SnBiSbSe4, Cd substituting for Bi in a sheet, 1 in 4 / SCAN (remark: doubtful) / work function φ: 5.71 eV
tetragonal hafnium niobium oxide (HfNbO4) (space group P4/mmm), (101) facet, film 8.7 angstroms in thickness / PBE / work function φ: 3.92 eV